First-principles data

Ru2Mg2Y (I4/mmm, tetragonal) / DFT-PBEsol / magnetic moment per atom: 0.00 μB/atom
AlSnO(BO3) (Pnma) / r2SCAN+rVV10 / magnetic moment per atom: 0.00 μB/atom
weberite-type TaY3O7 (C2221, orthorhombic) / DFT-r2SCAN / magnetic moment per atom: 0.00 μB/atom
Ta3CsTe3 (Cmcm, orthorhombic) / r2SCAN+rVV10 / magnetic moment per atom: 0.00 μB/atom
LiNbO3-type OsLiO3 / DFT-r2SCAN / magnetic moment per atom: 0.00 μB/atom
Na2SiTe4 (P-1, triclinic) / DFT-r2SCAN / magnetic moment per atom: 0.00 μB/atom
Pb3CaBr8 (P-43m, cubic) / r2SCAN+rVV10 / magnetic moment per atom: 0.00 μB/atom
WTiS (P4/nmm, tetragonal) / DFT-r2SCAN / magnetic moment per atom: 0.00 μB/atom